DFT results

amorphous In-Zn oxide (In:Zn = 5:1), O atom (neighbours In at 2.05 Å (which has 5 O), In at 2.08 Å (5 O), In at 2.09 Å (5 O)), defect-free, quenched sample 4, 1 eV broadening, energy scale calibrated to ZnO's measured peak by r2SCAN with half a core hole (remark: such values missed their lab check; a learned potential made the glass) -> E$_{onset}$ (O K-edge, σ = 0.25 Mb) 531.44 eV, centroid energy of the O K-edge absorption spectrum between 528 and 548 eV 538.32 eV, location of the 1st of 3 maxima in the O K-edge absorption cross-section 533.8 eV, photon energy of O K-edge absorption peak 2 of 3 535.8 eV, O K-edge absorption peak energy (3rd of 3 peaks) 544.5 eV
Ni2Si (space group Pnma), interstitial Pd by optB86b-vdW on r2SCAN geometries (remark: not checked against measurements; it pushes an atom of Ni off its site) -> E$_{sol}$(Pd) vs. bulk Pd 2.88 eV
wurtzite AlN (space group P63mc), Ir on Al's site, charge +1, spin 1/2, about C1 symmetry, nucleus: Ir with 4 N at 1.97 to 2.06 Å, part of the defect and with the most spin by HSE06 hybrid DFT (remark: transition-metal guests' couplings missed their lab check; the orbital term is left out, and may be large; the isotropic part lacks core polarization; in a test radical the isotropic part was over 25% off the all-electron value) -> anisotropic ¹⁹³Ir hyperfine constant b (A∥ = a + 2b) 24.6 MHz
MFM capacitor at V = 0 (film: Pca21 Hf$_{0.5}$Zr$_{0.5}$O$_2$ (001), both electrodes: TiN (111) with Ti termination), 8 cation planes thick, ordered alloy, rock-salt TiN strained to fit the film, abrupt single-domain model, polarization counted from cubic fluorite, with Mo in place of the metal of the electrode's first plane at its top interface, at the bottom electrode by RPBE on r2SCAN+rVV10 geometries (remark: the same calculation in r2SCAN+rVV10 missed its lab check; includes any change in the interface's bonding) -> change in electron Schottky barrier height on polarization reversal (P away from minus toward the electrode) 0.53 eV
interstitial Cl in amorphous In-Ga-O with an In/Ga atomic ratio of 1/2, where at net charge -1 it sits as a chloride ion forming 2.56 Å, 2.56 Å and 2.73 Å Cl–In bonds, electron chemical potential at the CBM, referred to (1/2)Cl$_2$ by HSE06 hybrid DFT (remark: a learned potential made the glass; not checked against measurements; one site in one model; includes a lasting rearrangement of the glass) -> defect formation energy, q = -1 -0.49 eV
Mn substituting for Si at the Σ5 (210)[001] symmetric tilt grain boundary in fluorite NiSi2, substituting on the most open Si site, one solute atom per 1.30 nm² by r2SCAN meta-GGA (remark: not checked against measurements) -> ΔE$_{seg}$ from a substitutional site in bulk NiSi$_2$ (negative = attractive) 0.37 eV
bixbyite indium oxide, nitrogen on the oxygen site, spin magnetic moments of 0 and 1 μB in charge states +1 and 0, respectively by HISS (remark: one charge is never the lowest (negative U)) -> mass-weighted displacement ΔQ between charge states +1 and 0 5.86 amu^½ Å, largest atomic displacement between the +1 and 0 charge states 0.82 Å
C (carbon) (space group Fd-3m, #227), substitutional sulfur next to a hydrogen interstitial, charge -1, atom: S with 1 H at 1.28 Å and 4 C at 1.71 to 1.86 Å, part of the defect by HSE06 ΔSCF on r2SCAN geometries (remark: such values missed their lab check, which had only other elements; one k-point can split like atoms by about 0.3 eV) -> S 2p BE shift referenced to the sulfur-on-carbon defect with charge +2 -7.48 eV
gas-phase reaction MoCl5 + Si(OH)(NH2)3 → Mo(OSi(NH2)3)Cl4 + HCl, second reactant: a molecular model of a silanol on nitride; surface modeled: silicon nitride by PW6B95-D3(BJ)//ωB97X-D3(BJ) (remark: not checked against measurements; the new group bends back onto the metal, which a surface may not allow) -> ΔH$_r$(T = 298 K) -88.5 kJ/mol
the reaction 8 AlH3(N(CH3)3)(g) + 1/2 [RuCl4]2(g) → RuAl6(s) + 2 AlHCl2(g) + 8 N(CH3)3(g) + 11 H2(g) by RPBE//rev-vdW-DF2 (remark: this method missed its lab check, putting depositions too far uphill) -> ZPE-uncorrected reaction energy (electronic energies only) -8.70 eV, reaction free energy ΔG(T = 200 °C, p$_i$ = 1 bar for each gas) -16.57 eV, reaction free energy ΔG(T = 300 °C, p$_i$ = 1 bar for each gas) -18.09 eV, reaction free energy ΔG(T = 400 °C, p$_i$ = 1 bar for each gas) -19.62 eV
(20-25)[1-210] STGB in hcp Hf by r2SCAN meta-GGA (remark: not checked against measurements; a lower structure may exist) -> work of separation 3.45 J/m2
amorphous InGaZnO_x (In/Ga/Zn molar ratio 4/1/1), mean spectrum of 56 random O atoms, no defects present, broadening width 1 eV, energy scale anchored to the peak measured in ZnO by LAK with a full core hole on r2SCAN geometries (remark: not checked against measurements; a learned potential made the glass) -> absorption cross-section at the only O K-edge peak 0.91 Mb
the gas-phase dissociation IrCp(CO)(NCMe) → IrCp(NCMe) + CO, NCMe: acetonitrile by r2SCAN-D4//ωB97X-D3(BJ) (remark: not checked against measurements) -> bond dissociation energy D_0 1.98 eV
monoclinic ZrO2 (space group P21/c), Sc on Zr's site next to a vacancy of O, charge +1, on the O site with 3 Zr at 2.05 to 2.16 Å, atom: O with 2 Zr at 2.01 to 2.12 Å and 1 Sc at 2.14 Å, 2.1 Å from the defect by HSE06 ΔSCF on r2SCAN geometries (remark: such values missed their lab check) -> O 1s binding energy shift with respect to the corresponding site in the pristine bulk 0.21 eV, O 1s binding energy minus its site-averaged value in the defect-free lattice -0.04 eV
surface-bound SiHCH$_3$ on (210)-oriented HfSi (silicon termination, axial lengths b < c < a) by rev-vdW-DF2 (remark: this method missed its lab check) -> formation energy referenced to gas-phase CH$_4$, SiH$_4$ and H$_2$ -0.54 eV
bare InN(000-1)-2×2 surface with In adatoms, reaction Al(CH3)3(g) → Al(CH3)2* + CH3* (dissociative adsorption; Al(CH3)2 goes to the N rest atom and CH3 to the In adatom) at an adatom and the nearest rest atom (bare In and bare N), 1.30 nm² slab cell by r2SCAN+rVV10 -> interatomic distance of the newly created Al-N bond in the reaction product 1.81 Å, interatomic distance of the newly created C-In bond in the reaction product 2.15 Å
gas-phase reaction CoCp2 + SiCl(OSiH3)3 → CoCpCl + Si(OSiH3)3(cyclo[CHCHCHCHCH]), second reactant: a molecular model of a chloride; surface modeled: silica by r2SCAN-D4//ωB97X-D3(BJ) (remark: not checked against measurements) -> transition-state enthalpy relative to the free reactants at 298 K for the quartet pathway 159.6 kJ/mol
MFM capacitor at V = 0 (film: Pca21 Hf$_{0.5}$Zr$_{0.5}$O$_2$ (001), both electrodes: ZrB$_2$ (0001) with Zr termination), 8 cation layers thick, ordered alloy, AlB$_2$-type ZrB$_2$ strained to match the film, abrupt interfaces, single domain, polarization relative to cubic fluorite by LDA on r2SCAN+rVV10 geometries (remark: the same calculation in r2SCAN+rVV10 missed its lab check; includes any change in the interface's bonding) -> change in electron Schottky barrier height on polarization reversal (P away from minus toward the electrode) 0.60 eV
a-InGaZnO$_4$ model prepared by cooling at 270 K/ps, O atom (neighbours Ga at 1.92 Å (which has 5 O), Zn at 1.98 Å (5 O), In at 2.08 Å (6 O)), quenched sample no. 8, free of defects, convolved with a 1 eV broadening function, energies calibrated on the observed peak of ZnO by LAK with a full core hole on r2SCAN geometries (remark: such values missed their lab check; a learned potential made the glass) -> E$_{onset}$ (O K-edge, σ = 0.25 Mb) 531.66 eV, centroid energy of the O K-edge absorption spectrum between 528 and 548 eV 538.41 eV, location of the 1st of 4 maxima in the O K-edge absorption cross-section 533.1 eV, photon energy of O K-edge absorption peak 2 of 4 537.3 eV, O K-edge absorption peak energy (3rd of 4 peaks) 538.9 eV, photon energy of the 4th of 4 absorption maxima at the oxygen K edge 541.0 eV
t-HfO$_2$ (100) slab in vacuum (P42/nmc, 8 cation layers), indexed in a 3.6 × 3.6 × 5.2 Å basis, double-sided H$_2$O adsorption, 4 per side per 37 Å² cell by r2SCAN+rVV10 (remark: not checked against measurements; it may have no barrier to the lower form; some molecules are loosely bound and turn easily; sensitive to the arrangement of H; only metastable) -> relative change in interlayer spacing from the bulk value for cation layers 7 and 8 (layer 1 at the face with the higher vacuum level) -10.9 %
hydroxylated hexagonal La2O3(0001), with 10.0 OH per nm², reaction O-H* + O-ZrCl3* → (O)2ZrCl2* + HCl (later ligand exchange; following O-H* + ZrCl4 → O-ZrCl3* + HCl; the grafted Zr is bonded to one O and two OH of the surface), 1.20 nm² cell by rev-vdW-DF2//r2SCAN+rVV10 (remark: r2SCAN+rVV10 missed its lab check on barriers; a lower path may exist; may be largely strain; other bonds change too; the path ends above the lowest product, and the step's own rise may be far lower) -> effective energy barrier including the desorption step (largest climb from any state to any later state) 2.13 eV
α-cristobalite SiO$_2$(101) slab bearing 4.9 single silanols (≡Si-OH) per square nanometer of surface, band of the symmetric C-H stretch of CH3 bonded to O (2 modes per cell) at the reacting site after the step O-Hf(OMe)3* + H2O → O-Hf(OH)(OMe)2* + MeOH (earlier: Hf(OMe)4 monomer binds at O-H and loses OMe as MeOH), lateral cell size 1.6 nm² by DFT (PBEsol) (remark: the product may have lower forms) -> mean bond distance of the stretching bonds 1.106 Å
diamond cubic silicon (space group Fd-3m, #227), substitutional gold next to substitutional selenium, charge 0, spin 1/2, about Cs symmetry, nucleus: Se with 3 Si at 2.42 Å and 1 Au at 2.76 Å, part of the defect, 2.76 Å from the atom with the most spin by HSE06 hybrid DFT (remark: sensitive to the k-mesh; rough, as it's sensitive to the k-mesh; the isotropic part lacks core polarization; in a test radical the isotropic part was over 25% off the all-electron value) -> smallest-magnitude principal value of the ⁷⁷Se hyperfine tensor -9.72 MHz, principal ⁷⁷Se hyperfine coupling constant (second largest in magnitude) -14.1 MHz, principal ⁷⁷Se hyperfine coupling constant (largest in magnitude) -16.6 MHz
alpha-Ga2O3 (space group R-3c), La on Ga's site, neutral, La relaxed off the site, 1e20 defects/cm³, averaged over directions by HSE06 (partly with r2SCAN force constants) + T-matrix and Boltzmann transport (remark: the same calculation in r2SCAN missed its lab check; the change in the bonds probably reaches beyond the atoms calculated) -> suppression of the phonon thermal conductivity at 300 K 17 %, defect contribution to the thermal resistivity at 300 K 14 m K/kW